Simulation summary

With HSE06, we obtain for Li replacing Mo (Li_Mo) in 3R-MoS2 [R3m] a distance from the Li atom to its nearest neighbour, S (charge 0) of 2.47 Å, a displacement of the Li atom from the lattice site (charge 0) of 0.06 Å, a distance from the Li atom to its nearest neighbour, S (charge -1) of 2.47 Å, a displacement of the Li atom from the lattice site (charge -1) of 0.02 Å, a distance from the Li atom to its nearest neighbour, S (charge -2) of 2.46 Å and a displacement of the Li atom from the lattice site (charge -2) of 0.04 Å.